Simulation summary

r2SCAN run on Al3AgLa3 in C2/m finished: interband ε2 at 3 eV = 10, interband ε2 at 5 eV = 6.4
r2SCAN run on Cs2AgF3 in C2/c finished: VB1–VB2 splitting = 0.00 eV
r2SCAN run on Ga2Ru3Fe in P4/mmm finished: shortest Fe–Ru distance = 2.57 Å, shortest Ru–Ga distance = 2.58 Å
HSE06 run on PdCoSr2O6 in P-1 finished: calculated Eg (direct) = 0.86 eV
r2SCAN run on AlCuTi2 in P4/mmm finished: ΔHf = -0.28 eV/atom
r2SCAN run on SnMg2Sr in P4/nmm finished: unscreened plasma energy of the conduction electrons = 3.16 eV, lowest bare plasma energy over all polarisations = 0.82 eV, energy of the lowest-lying plasmon = 11.19 eV, percentage of solar radiation absorbed by an opaque slab = 48 %, luminous transmittance of a 10 nm thick film = 17 %, width of the photon-energy range with hyperbolic dispersion = 0.29 eV
r2SCAN+rVV10 run on SrCaTe2 in R-3m finished: average partial charge on strontium by Bader partitioning = 1.48 e, average partial charge on calcium by Bader partitioning = 1.49 e, average partial charge on tellurium by Bader partitioning = -1.48 e
r2SCAN run on Pd4Ni3V2 in C2/m finished: ΔHf = -0.16 eV/atom
r2SCAN run on GaY2La in P4/mmm finished: average partial charge on lanthanum by Bader partitioning = -0.18 e, average partial charge on yttrium by Bader partitioning = 0.99 e, average partial charge on gallium by Bader partitioning = -1.80 e
r2SCAN shifted to the HSE06 gap + SOC run on Li2SrPbSb2 in P-3m1 finished: ordinary-ray index of refraction at a wavelength of 589 nm = 4.43, RI at 589 nm (along c) = 4.62
r2SCAN+U+rVV10 run on MnNiCs2Br6 in R-3m finished: calculated Eg = 2.02 eV
r2SCAN run on L21 GaTaCo2 finished: ΔHf = -0.37 eV/atom
r2SCAN run on Zn2NiCo in P4/mmm finished: m(Co) = 1.64 μB, m(Ni) = -0.05 μB
r2SCAN+rVV10 run on Pa2OBr8 in Immm finished: ΔHf = -1.81 eV/atom
r2SCAN+rVV10 run on Bi4Ti3Sr in Fmmm finished: interband ε2 at 3 eV = 14, interband ε2 at 5 eV = 10
HSE06 run on manganese(IV) sulfate (Mn(SO4)2) in C2/m finished: calculated Eg = 3.11 eV
r2SCAN run on NiHfScSi2 in C2/m finished: ΔHf = -0.91 eV/atom
r2SCAN run on MgCa2Li4Si2N6 in C2/m finished: hole effective mass at 17° from [10−1] = 1.8 m_e, hole effective mass along the b axis = 2.0 m_e, hole effective mass at 19° from [101] = 2.9 m_e
r2SCAN+U+rVV10 run on Mn3Cs4Cl10 in I4/mmm finished: shortest Mn–Cl distance = 2.51 Å, shortest Cs–Cl distance = 3.46 Å
r2SCAN+U run on LuCeO3 in Pnma finished: shortest Lu–O distance = 2.20 Å, shortest Ce–O distance = 2.33 Å
r2SCAN+rVV10 run on C2H4K2N8O2 in P21/c finished: Vzz(K) = -0.88 ×10²¹ V/m², K-site field-gradient asymmetry parameter = 0.45, unsigned quadrupole coupling constant (QCC) of K = 1.29 MHz, highest zero-field quadrupole resonance frequency of the K nuclei = 0.665 MHz, Vzz(C) = 1.19 ×10²¹ V/m², C-site field-gradient asymmetry parameter = 0.90
r2SCAN+U run on PuKO2 in R-3m finished: ΔHf = -2.79 eV/atom
r2SCAN run on CaRb2H4 in I4/mmm finished: Vzz(Rb) = -1.21 ×10²¹ V/m², Rb-site field-gradient asymmetry parameter = 0.00, unsigned quadrupole coupling constant (QCC) of Rb = 3.91 MHz, highest zero-field quadrupole resonance frequency of the Rb nuclei = 1.96 MHz, Vzz(Ca) = -0.127 ×10²¹ V/m², Ca-site field-gradient asymmetry parameter = 0.00
GW (G0W0@r2SCAN) run on Ag2SrSiSeS3 in P1 finished: calculated Eg (direct) = 2.30 eV, VBM quasiparticle weight Z = 0.78, Z_CBM = 0.80, calculated fundamental gap including spin–orbit effects = 1.71 eV, calculated Eg^dir (with SOC) = 2.29 eV
r2SCAN run on Sn8NiSr2 in P4/mmm finished: interband ε2 at 0.5 eV = 162, interband ε2 at 0.75 eV = 103, interband ε2 at 1 eV = 81, interband ε2 at 1.25 eV = 57, interband ε2 at 1.5 eV = 37, interband ε2 at 2 eV = 22
r2SCAN+U+rVV10 shifted to the HSE06 gap run on FeI3Br4 in Imm2 finished: refractive index n along [100] at λ = 589 nm = 2.04, real part of the refractive index for E ∥ b at 589 nm = 3.05, RI at 589 nm (along c) = 2.95
r2SCAN run on Y2SrBa3Sb2O12 in R3 finished: Vzz(Sr) = 1.91 ×10²¹ V/m², Sr-site field-gradient asymmetry parameter = 0.01, unsigned quadrupole coupling constant (QCC) of Sr = 14.1 MHz, highest zero-field quadrupole resonance frequency of the Sr nuclei = 2.35 MHz
r2SCAN+rVV10 run on beta-lithium aluminum hydride finished: stiffness matrix element C11 = 64.9 GPa, stiffness matrix element C12 = 11.3 GPa, stiffness matrix element C13 = 10.4 GPa, stiffness matrix element C33 = 44.4 GPa, stiffness matrix element C44 = 12.6 GPa, stiffness matrix element C66 = 18.4 GPa
r2SCAN run on Al2GaCo5B2 in P4/mbm finished: PDOS(EF) of cobalt 3d orbitals per eV per atom of Co = 0.23, PDOS(EF) of gallium 4s orbitals per eV per atom of Ga = 0.002, PDOS(EF) of gallium 4p orbitals per eV per atom of Ga = 0.053, PDOS(EF) of aluminum 3p orbitals per eV per atom of Al = 0.053, PDOS(EF) of boron 2p orbitals per eV per atom of B = 0.052
r2SCAN run on ScMg4S5 in I4/mmm (remark: metallic, and in good metals electrons carry most of the heat) finished: Pugh ratio (K/G) = 1.52, longitudinal wave speed cL = 7.45 km/s, shear-wave speed cs = 4.41 km/s, vm = 4.88 km/s, Debye temperature θD = 558 K, glass limit of κ_lat = 1.3 W/mK
HSE06 run on Rb5YO4 in Pmmn finished: calculated Eg (direct) = 3.17 eV, calculated fundamental gap including spin–orbit effects = 3.17 eV
r2SCAN run on Zr6MgSb2 in P-62m finished: density of states at the Fermi energy = 0.63 per eV per atom